{"formula": "Na4ZrMo4O16", "sg": "I41/a", "xc": "r²SCAN", "Zr NQCC (absolute value) [MHz]": 17.4, "Zr NQR frequency ν_NQR (highest line) [MHz]": 5.21, "electric field gradient Vzz at Mo [×10²¹ V/m²]": -5.61, "asymmetry parameter η of the Mo EFG tensor": 0.70, "Mo NQCC (absolute value) [MHz]": 2.98, "Mo NQR frequency ν_NQR (highest line) [MHz]": 0.830}